Computed values

With r2SCAN meta-GGA, we obtain for the Bi 4f level in KSbO3-type Bi₃Ru₃O₁₁ (reference: bismuth, in space group 166) a binding energy with respect to E_F of 158.12 eV, a BE shift of 1.12 eV, an initial-state core-level shift of 0.38 eV and a final-state contribution to the core-level shift of 0.74 eV. Calculations on the W 4f level in N4 Ti3 W1 (Pm3̄m) (reference: tungsten, in space group 229) with r2SCAN meta-GGA yield a binding energy with respect to E_F of 32.35 eV, a BE shift of 0.95 eV, an initial-state core-level shift of 1.48 eV and a final-state contribution to the core-level shift of -0.54 eV. Calculations on the Pt 4f level in Ni1 Pt1 Ti1 Zn1 (I4̄m2) (reference: platinum, in space group 225) with r2SCAN meta-GGA yield a binding energy with respect to E_F of 72.56 eV, a BE shift of 1.49 eV, an initial-state core-level shift of 0.86 eV and a final-state contribution to the core-level shift of 0.63 eV. With r2SCAN meta-GGA, we obtain for the Ru 3d level in Heusler Ru₂VGa (reference: ruthenium, in space group 194) a binding energy with respect to E_F of 279.86 eV, a BE shift of -0.14 eV, an initial-state core-level shift of -0.40 eV and a final-state contribution to the core-level shift of 0.26 eV. With r2SCAN meta-GGA, we obtain for the Ni 2p level in K2 Ni2 Se5 (C2/c) (reference: NiAl, in space group 221) a binding energy with respect to E_F of 852.59 eV, a BE shift of -0.21 eV, an initial-state core-level shift of 0.21 eV and a final-state contribution to the core-level shift of -0.42 eV. With r2SCAN meta-GGA, we obtain for the O 1s core level of Sr2IrO4 (I41/acd) (reference: IrO2, in space group 136) a binding energy with respect to E_F of 529.07 eV, a BE shift of -0.93 eV, an initial-state core-level shift of -1.43 eV and a final-state contribution to the core-level shift of 0.50 eV. With r2SCAN meta-GGA, we obtain for the Y 3d level in Al1 Y3 (Pm3̄m) (reference: yttrium, in space group 194) a binding energy with respect to E_F of 155.56 eV, a BE shift of -0.24 eV, an initial-state core-level shift of -0.13 eV and a final-state contribution to the core-level shift of -0.11 eV. Calculations on the Au 4f7/2 core level of AuAl (Pnma) with HSE06 hybrid DFT yield a binding energy with respect to E_F of 84.53 eV.